Calculated properties

Q: What does DFT-r2SCAN give for an ordered alloy formed by replacing 1 out of every 16 W atoms with Bi in W (No. 229) (W15Bi (Pm-3m), neutral cell, [100] uniaxial tension with lateral and shear stresses relaxed)?
A: The separation of the neighboring tungsten atoms pulled apart most under tensile loading to 0% strain is 3.265 angstrom, the separation of the neighboring tungsten atoms pulled apart most under tensile loading to 1% strain is 3.302 angstrom, the separation of the neighboring tungsten atoms pulled apart most under tensile loading to 2.5% strain is 3.358 angstrom, the separation of the neighboring tungsten atoms pulled apart most under tensile loading to 5% strain is 3.454 angstrom, the separation of the neighboring tungsten atoms pulled apart most under tensile loading to 7.5% strain is 3.553 angstrom and the separation of the neighboring tungsten atoms pulled apart most under tensile loading to 10% strain is 3.653 angstrom.